At the r²SCAN+rVV10 level, Cs5Nb2S4Br9 (space group Immm) shows a single-axis rms displacement u_rms (Cs, 298 K) of 0.169 Å, a single-axis rms displacement u_rms (Nb, 298 K) of 0.126 Å, a single-axis rms displacement u_rms (S, 298 K) of 0.148 Å and a single-axis rms displacement u_rms (Br, 298 K) of 0.157 Å.

According to r2SCAN, Mn5Si3-type pentatitanium trisilicide has a single-axis rms displacement u_rms (Ti, 298 K) of 0.064 Å and a single-axis rms displacement u_rms (Si, 298 K) of 0.069 Å.

According to r2SCAN, Ba3ZnIr2O9 (space group P6_3/mmc) has a single-axis rms displacement u_rms (Ba, 298 K) of 0.085 Å, a single-axis rms displacement u_rms (Zn, 298 K) of 0.080 Å, a single-axis rms displacement u_rms (Ir, 298 K) of 0.061 Å and a single-axis rms displacement u_rms (O, 298 K) of 0.094 Å.

According to r2SCAN, CrB-type yttrium monosilicide has a single-axis rms displacement u_rms (Y, 298 K) of 0.069 Å and a single-axis rms displacement u_rms (Si, 298 K) of 0.075 Å.

At the r2SCAN level, tin(IV) fluoride (space group I4_1/a) shows a single-axis rms displacement u_rms (Sn, 298 K) of 0.081 Å and a single-axis rms displacement u_rms (F, 298 K) of 0.100 Å.

At the r²SCAN+rVV10 level, SiTe (space group Cmc21) shows a single-axis rms displacement u_rms (Si, 298 K) of 0.114 Å and a single-axis rms displacement u_rms (Te, 298 K) of 0.126 Å.

According to r2SCAN, silver indium tungstate (space group C2/c) has a single-axis rms displacement u_rms (Ag, 298 K) of 0.102 Å, a single-axis rms displacement u_rms (In, 298 K) of 0.078 Å, a single-axis rms displacement u_rms (W, 298 K) of 0.072 Å and a single-axis rms displacement u_rms (O, 298 K) of 0.092 Å.

At the r2SCAN level, barium aluminum niobate (space group Fm-3m) shows a single-axis rms displacement u_rms (Ba, 298 K) of 0.066 Å, a single-axis rms displacement u_rms (Al, 298 K) of 0.065 Å, a single-axis rms displacement u_rms (Nb, 298 K) of 0.052 Å and a single-axis rms displacement u_rms (O, 298 K) of 0.071 Å.

According to r2SCAN, Y2Zr2N3 (space group C2/m) has a single-axis rms displacement u_rms (Y, 298 K) of 0.058 Å, a single-axis rms displacement u_rms (Zr, 298 K) of 0.057 Å and a single-axis rms displacement u_rms (N, 298 K) of 0.068 Å.

At the r2SCAN level, BaMg5As4 (space group P-3m1) shows a single-axis rms displacement u_rms (Ba, 298 K) of 0.097 Å, a single-axis rms displacement u_rms (Mg, 298 K) of 0.115 Å and a single-axis rms displacement u_rms (As, 298 K) of 0.093 Å.

At the r2SCAN level, Ru3Al2B2 (space group Cmmm) shows a single-axis rms displacement u_rms (Ru, 298 K) of 0.062 Å, a single-axis rms displacement u_rms (Al, 298 K) of 0.065 Å and a single-axis rms displacement u_rms (B, 298 K) of 0.072 Å.

According to r2SCAN, MgS2 (space group Pa-3) has a single-axis rms displacement u_rms (Mg, 298 K) of 0.096 Å and a single-axis rms displacement u_rms (S, 298 K) of 0.086 Å.